Computed values

With transition-state theory on r2SCAN+rVV10 (no better than guessing on published processes), we obtain for the initial uptake of tricarbonyl(trimethylenemethane)ruthenium after the inhibitor bis(dimethylamino)dimethylsilane (100 Pa; a full layer wherever it stays) on bare C54-TiSi2(001) versus methylated amorphous SiO2 (a model of SiOCH), with 2.8 Si-CH3 and 1.4 OH per nm² (p_precursor = 10 Pa) (remark: this method missed its lab check on sticking probabilities; first steps on ideal surfaces, not a film's selectivity; one patch of a glass that a learned potential made; the slab has a lower form; the slab may have a lower form; this approach missed its lab check on selectivity; uptake on SiOCH may be too high; uptake on TiSi2(001) may be too high) a log10(rate on TiSi2(001) / rate on SiOCH) at 250 °C of 18.5 and a log10(rate on TiSi2(001) / rate on SiOCH) at 350 °C of 16.2.